Calculations on a P_i center in rhombohedral Bi2Se3 with r2SCAN+rVV10 with HSE06 band edges (remark: a lower state may be missing; a charge may not be stable; a further charge may be stable; this method missed its lab check) yield a most positive stable charge of 5 e.
With DD-RSH-CAM, we obtain for an Ar_i center in hafnon (HfSiO4) (remark: the carriers may be the host's own; a lower state may be missing; the guest may have taken a host atom's site; this method missed its lab check) a most positive stable charge of 2 e.